Calculated properties

NiCr$_{2}$B$_{2}$ (Immm)
functional: WC
near-Fermi-level density of states (DOS, window half-width ≈ 0.2 eV): 0.577 states/eV per atom